Computed values

Calculations on V_Mg in magnesium monoxide in #225 with HSE06 yield a transition level above valence band (-1/-2) of 1.06 eV and a transition level below conduction band (-1/-2) of 5.48 eV. Calculations on Zr_Y in fergusonite yttrium orthoniobate in #15 with HSE06 (remark: further charges may be stable) yield a transition level above valence band (+1/0) of 4.31 eV and a transition level below conduction band (+1/0) of 0.93 eV. Calculations on Hg_i in mercury(II) hydroxide nitrate in #14 with HSE06 (remark: further charges may be stable) yield a transition level above valence band (+2/0) of 2.22 eV and a transition level below conduction band (+2/0) of 1.56 eV. With HSE06, we obtain for Si on Al's site in Cu2AlBSe4 in I-4 a transition level above valence band (+1/-1) of 1.70 eV and a transition level below conduction band (+1/-1) of 0.93 eV. With DD-RSH-CAM, we obtain for interstitial Sb in InSbO4 in P21/c (remark: further charges may be stable) a transition level above valence band (+5/+3) of 2.34 eV, a transition level below conduction band (+5/+3) of 1.68 eV, a transition level above valence band (+3/+2) of 3.81 eV, a transition level below conduction band (+3/+2) of 0.21 eV, a transition level above valence band (+2/+1) of 3.93 eV and a transition level below conduction band (+2/+1) of 0.10 eV. Calculations on the Al_Si-Ti_Si associate in β-trisilicon tetranitride in #176 with r²SCAN yield a transition level above valence band (-1/-2) of 3.89 eV. With DD-RSH-CAM, we obtain for interstitial H in orthorhombic Y2TiO5 in Pnma a transition level above valence band (+1/-1) of 4.77 eV and a transition level below conduction band (+1/-1) of 2.14 eV. With DD-RSH-CAM, we obtain for interstitial H in HfGeO4 in I41/a a transition level above valence band (+1/-1) of 5.33 eV and a transition level below conduction band (+1/-1) of 2.30 eV.